Simulation summary

Calculations on Cd2AsCl (P3m1) with GGA-PBE (remark: doubtful) yield an E_VRH of 11.43 GPa, a ν_VRH of 0.428, a longitudinal wave velocity of the polycrystalline aggregate of 2.656 km s⁻¹, a vt (polycrystal) of 0.944 km s⁻¹ and a θD from elastic constants of 101.7 K.
With GGA-PBE, we obtain for orthorhombic ruthenium ditelluride a softest optical mode frequency at q = 0 (negative if unstable) of 103.3 cm^-1.
With PBE+D3(BJ), we obtain for HfTiPtSe6 (P3m1, #156) an a-axis length of 3.659 angstrom, a length of lattice vector c of 16.97 angstrom, a theoretical density of 7.555 g/cm3 and an avg. NN distance rNN of 2.578 angstrom.
Calculations on Al4PAs3 (Pmm2) (+2% biaxial strain in the (001) plane) with GW (G0W0@PBE) yield a theoretical smallest direct gap of 1.814 eV.
With HSE06@PBE, we obtain for ordered W0.5Mo0.5O3 (P4/nmm, #129) (+0.5% equibiaxial strain in (110)) a theoretical VBM–CBM gap of 1.5 eV.
Calculations on LiBeAs (P6_3/mmc, #194) with GGA-PBE yield an enthalpy of formation of -0.4 eV per atom.
With GGA-PBE, we obtain for ordered Pb2ZnSe0.5Te2.5 (Pm, #6) (-2.4% equibiaxial strain in (010)) (remark: doubtful) a hole effective mass (harmonic mean over directions) of 0.291 m_e.
With MACE-MPA-0 (machine-learned potential), we obtain for PdAu (Pm-3m, #221) an elastic constant C11 of 145.3 GPa, an elastic constant C12 of 151.8 GPa and an elastic constant C44 of 86.62 GPa.